MoP (P-6m2), WC-type crystal, [-12-10] shear loading on (10-10), cell otherwise free to relax by r2SCAN meta-GGA -> strain normal to the shear plane at 1.4% shear strain 0.0 %, strain normal to the shear plane at 3.5% shear strain 0.1 %, strain normal to the shear plane at 7% shear strain 0.4 %, strain normal to the shear plane at 10.5% shear strain 0.9 %, strain normal to the shear plane at 14% shear strain 1.6 %, strain normal to the shear plane at 17.5% shear strain 2.3 %
SiC (P6_3mc), hexagonal wurtzite, shear plane (0001), shear direction [1-100], cell otherwise free to deform by r2SCAN meta-GGA -> strain normal to the shear plane at 1.4% shear strain 0.0 %, strain normal to the shear plane at 3.5% shear strain 0.0 %, strain normal to the shear plane at 7% shear strain 0.1 %, strain normal to the shear plane at 10.5% shear strain 0.2 %, strain normal to the shear plane at 14% shear strain 0.2 %, strain normal to the shear plane at 17.5% shear strain 0.3 %
PdSi (Pnma), MnP structure with b < a < c, sheared on the (001) plane in the [010] direction, remaining stresses relaxed to zero by r2SCAN meta-GGA -> strain normal to the shear plane at 1.4% shear strain 0.0 %, strain normal to the shear plane at 3.5% shear strain 0.1 %, strain normal to the shear plane at 7% shear strain 0.6 %, strain normal to the shear plane at 10.5% shear strain 2.1 %
AlN (F-43m), fully relaxed (111)[11-2] shear deformation by r2SCAN meta-GGA -> strain normal to the shear plane at 1.4% shear strain 0.0 %, strain normal to the shear plane at 3.5% shear strain 0.0 %, strain normal to the shear plane at 7% shear strain 0.0 %, strain normal to the shear plane at 10.5% shear strain -0.1 %, strain normal to the shear plane at 14% shear strain -0.3 %, strain normal to the shear plane at 17.5% shear strain -0.5 %
CdTe (F-43m), stretched equally in all directions within (111), thickness unconstrained by r2SCAN meta-GGA -> ε_zz at ε_xx = ε_yy = 0.8% -0.7 %, ε_zz at ε_xx = ε_yy = 2% -1.6 %, ε_zz at ε_xx = ε_yy = 4% -3.1 %, ε_zz at ε_xx = ε_yy = 6% -4.5 %, ε_zz at ε_xx = ε_yy = 8% -5.7 %, ε_zz at ε_xx = ε_yy = 10% -6.9 %
Ru (Fm-3m), stretched equally in all directions within (100), thickness unconstrained by r2SCAN meta-GGA (remark: run without spin, though a magnetic state lies lower at the highest stress; past the first instability in r2SCAN) -> ε_zz at ε_xx = ε_yy = 6% -5.0 %, ε_zz at ε_xx = ε_yy = 8% -6.6 %, ε_zz at ε_xx = ε_yy = 10% -8.5 %, ε_zz at ε_xx = ε_yy = 11.3% -10.0 %, ε_zz at ε_xx = ε_yy = 12% -10.9 %, ε_zz at ε_xx = ε_yy = 12.5% -11.7 %
InP (P6_3mc), hexagonal wurtzite, shear plane (0001), shear direction [2-1-10], cell otherwise free to deform by r2SCAN meta-GGA -> strain normal to the shear plane at 21% shear strain 0.0 %, strain normal to the shear plane at 24.5% shear strain -0.2 %, strain normal to the shear plane at 28% shear strain -0.3 %, strain normal to the shear plane at 31.5% shear strain -0.6 %, strain normal to the shear plane at 33.2% shear strain -0.7 %, strain normal to the shear plane at 35% shear strain -0.9 %
CoAl (Pm-3m), in biaxial tension in (110), equal strains in the plane, free along its normal by r2SCAN meta-GGA (remark: run without spin, though a magnetic state lies lower at the highest stress) -> ε_zz at ε_xx = ε_yy = 0.8% -0.4 %, ε_zz at ε_xx = ε_yy = 2% -1.0 %, ε_zz at ε_xx = ε_yy = 4% -2.0 %, ε_zz at ε_xx = ε_yy = 6% -3.1 %, ε_zz at ε_xx = ε_yy = 8% -4.3 %, ε_zz at ε_xx = ε_yy = 10% -5.6 %
Pd2Si (P-62m), Fe2P-type crystal, [-12-10] shear loading on (0001), cell otherwise free to relax by r2SCAN meta-GGA -> strain normal to the shear plane at 1.4% shear strain 0.0 %, strain normal to the shear plane at 3.5% shear strain 0.4 %, strain normal to the shear plane at 7% shear strain 1.5 %, strain normal to the shear plane at 10.5% shear strain 3.0 %, strain normal to the shear plane at 12.2% shear strain 3.8 %, strain normal to the shear plane at 14% shear strain 4.7 %
PtAl2 (Fm-3m), CaF2-type lattice under a superposed hydrostatic pressure of 4 GPa, sheared in the (001) plane in the [110] direction, other stresses relaxed, referenced to the compressed state by r2SCAN meta-GGA (remark: past the first instability in r2SCAN) -> strain normal to the shear plane at 10.5% shear strain -1.4 %, strain normal to the shear plane at 14% shear strain -2.6 %, strain normal to the shear plane at 17.5% shear strain -4.2 %, strain normal to the shear plane at 21% shear strain -6.0 %, strain normal to the shear plane at 24.5% shear strain -7.9 %, strain normal to the shear plane at 28% shear strain -9.9 %